Calculated properties

Compound, Space group, System, Functional, Result
C5H3I2N, "Fmm2, No. 42", uniaxial strain ε = -0.75% along [100], DD-RSH-CAM, calculated band gap 5.39 eV
VGe2, "P6_222, No. 180", -, r2SCAN meta-GGA, density of states within about 0.2 eV of the Fermi level 0.595 states/eV per atom; shear modulus (Hill average) 114.4 GPa; Young's modulus (Hill average) 272.7 GPa; elastic constant C11 280.7 GPa; elastic constant C12 62.46 GPa; elastic constant C13 70.81 GPa